DFT results

* SrSn2I6 [No. 12]: r2SCAN+rVV10 elastic constant (C46) 1.2 GPa
* CsCaTiF6 [C2/m]: r2SCAN+U shifted to the HSE06 gap onset of direct absorption at 1 per μm 3.37 eV, calculated onset above band gap 0.05 eV, onset of direct absorption at 10 per μm 3.39 eV, direct absorption at 589 nm 0.00 per μm, efficiency of an ideal solar cell 0.5 μm thick by direct absorption 0.9 %
* Rb3KF6 [C2/m]: r²SCAN distance to the next valence band of its spin 0.05 eV
* Sc12Ni6Bi [No. 204]: r²SCAN density 4.92 g/cm³
* Rb3SrZn2F9 [No. 164]: r²SCAN energy above hull 32 meV/atom, cohesive energy 4.08 eV/atom, density 4.50 g/cm³
* La4NbN5 [I4]: r²SCAN mean Bader charge (La) 1.63 e, mean Bader charge (Nb) 2.19 e, mean Bader charge (N) -1.74 e
* CeEuAgTe3 [Cmcm]: HSE calculated band gap 1.35 eV
* NbRh3Sn2 [Imma], 119Sn Mössbauer spectrum: r²SCAN mean isomer shift against CaSnO3 or SnO2 1.40 mm/s
* Ba5Zn4In [No. 123]: r²SCAN states at the Fermi level per eV per atom of its element (Ba 5d) 0.80, states at the Fermi level per eV per atom of its element (Zn 3d) 0.005, states at the Fermi level per eV per atom of its element (In 5s) 0.046, states at the Fermi level per eV per atom of its element (In 5p) 0.79
* Ni2GeSi [Pmn21]: r²SCAN states at the Fermi level 0.27 per eV per atom
* CaZnSnO4 [Imma]: r²SCAN quadrupole coupling size (Zn) 16.4 MHz, highest NQR line (Zn) 4.70 MHz, field gradient Vzz (Sn) -9.92 ×10²¹ V/m², field gradient's asymmetry (Sn) 0.85
* Sc2IrSi2 [No. 12]: r²SCAN mean interband ε2 from 800 to 2500 nm 25
* Tb3Co2Ge4 [No. 12]: r²SCAN elastic constant (C44) 53.6 GPa, elastic constant (C55) 53.0 GPa, elastic constant (C66) 80.2 GPa, elastic constant (C15) 10.5 GPa, elastic constant (C25) 9.0 GPa, elastic constant (C35) -16.3 GPa
* Ba3Sc2S6 [I4/mmm]: r2SCAN+rVV10 field gradient Vzz (Sc) 2.88 ×10²¹ V/m², field gradient's asymmetry (Sc) 0.00, quadrupole coupling size (Sc) 15.3 MHz, highest NQR line (Sc) 3.29 MHz
* Al(SH)Se [No. 8]: r2SCAN with spin–orbit coupling valence spin splitting 0.00 meV, valence spin splitting coefficient α 0.06 eV Å, conduction spin splitting 9 meV
* TlVI3 [C2/c]: r2SCAN+U+rVV10 mean Bader charge (Tl) 0.65 e, mean Bader charge (V) 1.21 e, mean Bader charge (I) -0.62 e
* LaIr2Al3 [No. 63]: r²SCAN nearest neighbours (Ir–Al) 2.48 Å, nearest neighbours (La–Al) 3.18 Å
* Ca2As2Te [No. 139]: r2SCAN+rVV10 colour CIELAB (L*) 82, colour CIELAB (a*) -5, colour CIELAB (b*) 40, colour CIELAB (C*) 40
* SrBi2TiO6 [R3]: r²SCAN mean Bader charge (Sr) 1.60 e, mean Bader charge (Bi) 1.90 e, mean Bader charge (Ti) 2.30 e, mean Bader charge (O) -1.28 e
* PbTe [No. 194]: r2SCAN+rVV10 energy of formation -0.38 eV/atom; vs expt.: PbTe (B1, Fm-3m): formation enthalpy -73.2 kJ/mol (298 K)
* ScZr5Rh6 [No. 65]: r²SCAN resistivity times mean free path along worst axis 8.42 ×10⁻¹⁶ Ω m²
* Fe2CuAl2 [No. 166]: r²SCAN mean Bader charge (Fe) -0.69 e, mean Bader charge (Cu) -1.32 e, mean Bader charge (Al) 1.35 e
* BaPdBr5 [C2/c]: HSE calculated band gap 0.00 eV
* K2SmYO4 [No. 10]: r²SCAN electron density of states mass 0.88 m_e, effective density of conduction states at 300 K 2.1e+19 per cm³, distance to the next conduction band 0.07 eV, hole mass 2.5 m_e, hole density of states mass 5.1 m_e, effective density of valence states at 300 K 2.9e+20 per cm³
* Ca4PdZn [No. 123]: r²SCAN mean Bader basin volume (Ca) 19.3 Å³, mean Bader basin volume (Pd) 42.8 Å³, mean Bader basin volume (Zn) 55.2 Å³
* Sr3CrO5 [No. 140]: r2SCAN+U hole mass (in the ab plane) 22 m_e, hole mass (along c) 39 m_e
* Mg3PdPt [No. 63]: r²SCAN width of hyperbolic range 0.00 eV, mean interband ε2 from 800 to 2500 nm 36
* Mg12AgIn3 [P4/mmm]: r²SCAN interband ε2 (0.5 eV) 151, interband ε2 (0.75 eV) 60, interband ε2 (1 eV) 51, interband ε2 (1.25 eV) 51, interband ε2 (1.5 eV) 33, interband ε2 (2 eV) 12
* Sr2Rh5B2 [No. 166]: r²SCAN colour CIELAB (L*) 76, colour CIELAB (a*) 2, colour CIELAB (b*) 9, colour CIELAB (C*) 9
* ScRh4B4 [No. 137]: r²SCAN absorption of a small sphere in water (400 to 700 nm) 13 μm²/μm³, absorption of a small sphere in water (700 to 1350 nm) 5.2 μm²/μm³
* Ti4VGe3 [I4/mcm]: r²SCAN calculated band gap 0.00 eV
* Rb2BaNpS4 [No. 10]: r2SCAN+rVV10 energy above hull 37 meV/atom, cohesive energy 4.51 eV/atom, density 4.54 g/cm³, formation energy with spin-orbit coupling -1.883 eV/atom